At the DFT (r2SCAN) level, Hf4CN3 (Pm-3m) shows an E_f of -1.74 eV per atom.
At the DFT (LDA) level, PdPb2 (I4/mcm) (on the lattice of PdIn2) shows a D(E) averaged from about 0.2 eV below to about 0.2 eV above E_F of 0.444 states/eV per atom.
According to DFT (r2SCAN), Ti5Ga (Cmmm) (remark: without LO-TO splitting) has a top zone-centre optical mode of 264 1/cm.
At the hybrid DFT (HSE06) level, ZnPb3S4 (C2/m) (remark: doubtful: it relaxed to a cell whose proportions differ from the given one's by over 8%) shows a min. optical phonon freq. at Γ (imag. as negative) of -56.19 1/cm.
According to DFT (LDA), Sc4Bi2AsTe (Cmmm) has a D(E) averaged from about 0.4 eV below to about 0.4 eV above E_F of 0.379 states/eV per atom and a Sc4Bi3Te–Sc4As3Te mixing energy (Cmmm endmembers as reference) of 15.80 meV per atom.
At the DFT (r2SCAN) level, CaCu5 (F-43m) (on the lattice of LaCu5) shows an electron-phonon resistivity at 300 K of 33.4 μΩ·cm.
According to r2SCAN+rVV10, ZnCdAl2Cl8 (P1) has an E_f of -1.57 eV per atom.
At the DFT (PBEsol) level, Ag2HgGeSSe3 (Cm) (-0.5% biaxial strain in the (001) plane) (remark: doubtful: the gap is so narrow that the bands may be crossed or inverted) shows a theoretical VBM–CBM gap of 0.03 eV.
According to sX-LDA, zinc-blende GaSb (F-43m) (+1.2% biaxial strain in the (111) plane) has a theoretical VBM–CBM gap of 0.20 eV. Measurements on unstrained GaSb (zincblende, F-43m) find a band gap of 0.67 eV (300 K).
At the SevenNet-0 (machine-learned potential) level, TaTiNb4Si4 (P4/m) (+0.5% biaxial strain in the (001) plane) (remark: without LO-TO splitting) shows a top zone-centre optical mode of 387 1/cm.
At the DFT (PBEsol) level, InNiSn (F-43m) shows a Debye temperature from elastic wave velocities of 283.1 K.
At the DFT (PBEsol) level, FeCd2 (Cmcm) shows an average volume per atom of 17.0 Å^3/atom.
At the SevenNet-0 (machine-learned potential) level, HfZr2Ni (P4/mmm) shows an average volume per atom of 20.0 Å^3/atom.
At the DFT (PBEsol) level, CdBe6S7 (R3m) shows an electron effective mass m* of 0.40 m_0.
At the DFT (r2SCAN) level, CuAl2-type FeGe2 (at 9 GPa) shows a D(E) averaged from about 0.2 eV below to about 0.2 eV above E_F of 0.334 states/eV per atom, a spin polarization around the Fermi energy of -3.28 % and a maximum local spin moment of 1.655 μ_B. Experiment gives FeGe2 (I4/mcm) at ambient pressure an ordered moment of 1 μB (for Fe, 4.2 K, approximate).
According to hybrid DFT (HSE06), TlInS2 (R3m) has a theoretical VBM–CBM gap of 1.43 eV. When TlInS2 (C2/c) is measured, the band gap is 2.2 eV (indirect).
At the DFT (r2SCAN) level, TiZr2MoN4 (P3m1) shows a D(E) averaged from about 0.2 eV below to about 0.2 eV above E_F of 0.353 states/eV per atom, a spin polarization around the Fermi energy of -7.35 % and a maximum local spin moment of 0.441 μ_B.
According to DFT (r2SCAN), Sr2PtZn (R3m) has a phonon-limited in-plane resistivity ρ_ab at 300 K of 13.93 μΩ·cm, a phonon-limited resistivity along the c axis at 300 K of 18.06 μΩ·cm, an electron-phonon coupling constant λ of 0.199 and an electron mean free path (EMFP) at 300 K of 14.77 nm.
At the DD-RSH-CAM+SOC level, GaBr2I (P63/mmc) shows a theoretical E_g^dir of 2.596 eV.
According to PET-OMat-S+D3(BJ) (machine-learned potential), In3B2As5 (Imm2) (remark: without LO-TO splitting) has a top zone-centre optical mode of 591 1/cm.
According to r2SCAN+D3(BJ)-ATM+SOC, CsNaGe2F6 (Pm) has an E_f of -2.57 eV per atom.
According to r2SCAN+D3(BJ)-ATM, La2LuScO6 (P-6m2) has an orientationally averaged effective hole mass (harmonic average) of 1.679 m_0.
According to DFT (LDA), Fr2RhF5 (P4/mmm) (remark: doubtful: it includes the strain energy of another functional's geometry) has an E_f of -2.35 eV per atom.
At the DFT (PBEsol) level, Cs2MoO2S2 (C2/c) (-3.6% biaxial strain in the (001) plane) shows a min. optical phonon freq. at Γ (imag. as negative) of 25.01 1/cm, an average high-frequency dielectric constant of 3.602 and an orientationally averaged refractive index in the long-wavelength limit of 1.898.
At the LDA (VWN) level, MnPd2In (Fm-3m) (at 5 GPa) shows a magnetic moment per atom of 1.02 Bohr magnetons per atom.
At the DFT (r2SCAN) level, BaAg2SnS2Se2 (C2) (-2% biaxial strain in the (001) plane) shows a theoretical VBM–CBM gap of 0.57 eV.
According to DFT (r2SCAN), Ti3Cu3SiGe2 (P-62m) has a D(E) averaged from about 0.2 eV below to about 0.2 eV above E_F of 0.730 states/eV per atom.
At the DFT (r2SCAN) level, CsRbPbZn2S4 (Cm) shows an E_f of -1.07 eV per atom.
At the hybrid DFT (HSE06) level, InAl3P2Sb2 (Amm2) shows an average volume per atom of 25.9 Å^3/atom.
According to DFT (PBEsol), Al2SiSe (I-42d) has an orientationally averaged effective hole mass (harmonic average) of 0.557 m_0, a G_VRH of 31.24 GPa, a Young's modulus (Voigt–Reuss–Hill average) of 80.45 GPa, a stiffness matrix element C11 of 89.54 GPa, a stiffness matrix element C12 of 51.45 GPa and a stiffness matrix element C13 of 47.82 GPa.
At the hybrid DFT (HSE06) level, MgPd5Te (P4/mmm) shows a D(E) averaged from about 0.2 eV below to about 0.2 eV above E_F of 0.227 states/eV per atom.
According to DFT (r2SCAN), CdZn3Te4 (R3m) has an ε_s of 10.7.